Simulation summary

At the r2SCAN level, AsSe (P63/mmc) (at 4.5 GPa) shows a mean Fermi velocity ⟨v_F⟩ of 6.171 10⁵ m/s.
According to HISS, SnPd5Mg (P4/mmm) has an average volume per atom of 16.9 Å^3/atom.
At the HSE06+BSE level, strontium zirconium oxide (Cmcm) (at 7.5 GPa) shows a n_BSE(589 nm) of 2.163.
At the N12 level, B27 titanium monosilicide (+3.6% shear strain between [001] and [100]) shows a density of electronic states g(E) within roughly 0.2 eV on either side of the Fermi level of 0.331 states/eV per atom, a strain energy of 6.310 meV per atom and a τ_shear of 3.890 GPa.
At the WC level, Fe2CoGe (F-43m) (-1% biaxial strain in the (110) plane) shows a density of electronic states g(E) within roughly 0.2 eV on either side of the Fermi level of 0.443 states/eV per atom, a mean Fermi velocity ⟨v_F⟩ of 3.976 10⁵ m/s, a DOS spin polarization near E_F of 37.80 % and a maximum local spin moment of 2.616 Bohr magnetons.
At the AM05 level, K2N2F (C2/m) shows an average volume per atom of 18.4 Å^3/atom.
According to OFR2, AlSc4AgSe8 (P-42m) (+2.4% uniaxial strain along [100]) has a directionally averaged hole effective mass (harmonic mean) of 1.520 m_0.
At the HSE06 level, Na2CsAsO4 (I-42m) shows a calculated electronic band gap of 5.18 eV.
According to PBEsol, Cr3W4 (R-3m) has a B_0 of 295 GPa.
According to LDA, SnIn2Ag2Sb (R3m) has a density of electronic states g(E) within roughly 0.2 eV on either side of the Fermi level of 0.362 states/eV per atom.
At the HSE06 level, Ga2Mn2Y2B (C2/m) (+1% biaxial strain in the (100) plane) shows an average volume per atom of 16.9 Å^3/atom.
At the r2SCAN level, MgCd2Te3 (C2) (+3% shear strain between [100] and [010]) shows a calculated electronic band gap of 1.17 eV.